Simulation summary

formula & space group & case & theory & remark & result & expt. \\
\hline
tetragonal CuGe2Zn3O6 & P4mm, No. 99 & at 1.5 GPa & MS2 & doubtful & electronic density of states near the Fermi level (within about 0.4 eV) 0.145 states/eV per atom & - \\
hexagonal ReVS2Te2 & P-6m2, No. 187 & -0.75% equibiaxial strain in (0001) & PBE+D3(BJ) & - & volume 19 Å³ per atom & - \\
trigonal ordered Sn0.2Si0.8C & P3m1, No. 156 & uniaxial [0001] strain of +1% & HSE06@PBE & - & calculated E_g^dir 3.478 eV & - \\
tetragonal SnHfPb3O7 & I4mm, No. 107 & - & LDA & - & calculated E_g^dir 2.061 eV & - \\
tetragonal Zn2PdTi & P4/mmm, No. 123 & - & r²SCAN & - & calculated band gap E_g 0.0 eV & - \\
monoclinic AlB3N3P & Cm, No. 8 & - & PBE+D3(BJ) & - & volume 11 Å³ per atom & - \\
orthorhombic FeLaO3 & Pnma, No. 62 & - & PBEsol & - & magnetic moment per atom 0.6 μB per atom & saturation moment per atom = 0.0088 μB (orthorhombic perovskite, single crystal, in a saturating field, weak ferromagnetic moment of canted antiferromagnet) \\
YScTa2O8 & P2 & +1% uniaxial strain along [010] & rVV10 & doubtful: it includes the strain energy of another functional's geometry & ΔE vs. the undeformed cell -1.412 meV/atom & - \\